Calculated properties

## monoclinic HfO2 (P21/c), S on O's site next to W on Hf's site, charge +1, spin 1/2, on the O site with 4 Hf at a mean 2.20 Å, about C1 symmetry, nucleus: W with 6 O at 1.86 to 2.37 Å and 1 S at 2.27 Å, part of the defect and with the most spin
DFT-HSE06 results
remark: transition-metal guests' couplings missed their lab check; much of the isotropic part may be the PAW potential's error; the PAW potential made test molecules' isotropic parts too large; the orbital term is left out, and may be large; the isotropic part lacks core polarization; in a test radical the isotropic part was over 25% off the all-electron value
¹⁸³W Fermi contact coupling a_iso: -164 MHz